When interstitially incorporated Ga in amorphous HfO₂ (+3 charge state, Fermi level at the middle of the gap, averaged over supercells using the most stable site in each) is calculated with DD-PBE0 on r²SCAN geometries (remark: not checked against measurements; a learned potential made the glass), the solution energy (against a free Ga atom) is -3.45 eV.